Task: estimate the BEEF-vdW on rev-vdW-DF2 geometries result for an ordered monolayer of the phosphonic acid C12H27O3P (R-PO(OH)2 → RPO3H* + ½ H2, R = dodecyl) on bare Ti(0001) substrate (remark: this kind of calculation missed its lab check; r2SCAN+rVV10's magnetism here may be an artefact; at one density or more, without spin, though the layer may be magnetic; at one density or more, a packing that reacted further is lower, so the layer may not last).
Answer: most favourable monolayer density in terms of energy per molecule (of 3.37, 3.85 and 4.49) 3.37 molecules/nm²

Task: estimate the r2SCAN+rVV10 on rev-vdW-DF2 geometries result for an ordered monolayer of the alcohol C10H5F17O (R-OH → RO* + ½ H2, R = 1H,1H,2H,2H-perfluorodecyl) on bare TiN(100) surface (remark: this kind of calculation missed its lab check).
Answer: most favourable monolayer density in terms of energy per molecule (of 2.8, 3.2 and 3.74) 3.20 molecules/nm²

Q: What does BEEF-vdW on rev-vdW-DF2 geometries give for an ordered monolayer of the carboxylic acid C12H25NO2 (R-COOH → RCOO* + ½ H2, R = 11-aminoundecyl) on bare Ta(110) substrate (remark: this kind of calculation missed its lab check; at one density or more, a carboxylate has bent over, and binds through its carbon too)?
A: The most favourable monolayer density in terms of energy per molecule (of 3.72, 4.35 and 5.21) is 3.72 molecules/nm².

Q: What does BEEF-vdW on rev-vdW-DF2 geometries give for an ordered monolayer of the carboxylic acid C19H38O2 (R-COOH → RCOO* + H*, R = octadecyl, H* on a surface anion) on bare AlN(10-10) surface (remark: this kind of calculation missed its lab check)?
A: The most favourable monolayer density in terms of energy per molecule (of 2.59, 3.24 and 4.32) is 3.24 molecules/nm².

Task: estimate the BEEF-vdW on rev-vdW-DF2 geometries result for an ordered monolayer of the sulfonic acid C4H10O3S (R-SO3H → RSO3* + ½ H2, R = butyl) on bare Cu(100) substrate (remark: this kind of calculation missed its lab check).
Answer: most favourable monolayer density in terms of energy per molecule (of 3.94, 4.51 and 5.26) 3.94 molecules/nm²

Task: estimate the optB88-vdW on rev-vdW-DF2 geometries result for an ordered monolayer of the carboxylic acid C9H18O2 (R-COOH → RCOO* + ½ H2, R = octyl) on bare Al(111) substrate (remark: this kind of calculation missed its lab check).
Answer: most favourable monolayer density in terms of energy per molecule (of 3.63, 4.15 and 4.84) 4.15 molecules/nm²

Task: estimate the r2SCAN+rVV10 on rev-vdW-DF2 geometries result for an ordered monolayer of the amine C12H27N (R-NH2 → RNH2*, R = dodecyl) on bare CoSi2(111), ending in a Si-Co-Si trilayer (remark: this kind of calculation missed its lab check; at one density or more, not every molecule is bonded to the surface).
Answer: most favourable monolayer density in terms of energy per molecule (of 3.28, 4.1 and 5.47) 3.28 molecules/nm²

Task: estimate the rev-vdW-DF2 result for an ordered monolayer of the carboxylic acid C12H25NO2 (R-COOH → RCOO* + ½ H2, R = 11-aminoundecyl) on bare Ir(111) substrate (remark: this kind of calculation missed its lab check).
Answer: most favourable monolayer density in terms of energy per molecule (of 3.93, 4.49 and 5.24) 4.49 molecules/nm²

Q: What does BEEF-vdW on rev-vdW-DF2 geometries give for an ordered monolayer of the carboxylic acid C7H6O2 (R-COOH → RCOO* + ½ H2, R = phenyl) on bare Pt(111) substrate (remark: this kind of calculation missed its lab check)?
A: The most favourable monolayer density in terms of energy per molecule (of 3.75, 4.28 and 5) is 3.75 molecules/nm².

Task: estimate the r2SCAN+rVV10 on rev-vdW-DF2 geometries result for an ordered monolayer of the thiol C4H10S (R-SH → RS* + ½ H2, R = butyl) on bare ZrN(100) surface (remark: this kind of calculation missed its lab check).
Answer: most favourable monolayer density in terms of energy per molecule (of 3.18, 3.82 and 4.77) 3.18 molecules/nm²

Q: What does r2SCAN+rVV10 on rev-vdW-DF2 geometries give for an ordered monolayer of the thiol C11H25NS (R-SH → RS* + ½ H2, R = 11-aminoundecyl) on bare Ag(111) substrate (remark: this kind of calculation missed its lab check; without the metal adatoms that real thiolates bind)?
A: The most favourable monolayer density in terms of energy per molecule (of 3.97, 4.63 and 5.56) is 3.97 molecules/nm².

Task: estimate the rev-vdW-DF2 result for an ordered monolayer of the phosphonic acid C6H6F9O3P (R-PO(OH)2 → RPO3H* + H*, R = 1H,1H,2H,2H-perfluorohexyl, H* on a surface anion) on unmodified HfO2(001) in the monoclinic phase (remark: this kind of calculation missed its lab check; at one density or more, protons moved, so the layer isn't quite the equation's product; at one density or more, includes a rearrangement of the surface).
Answer: most favourable monolayer density in terms of energy per molecule (of 1.9, 2.53 and 3.79) 1.90 molecules/nm²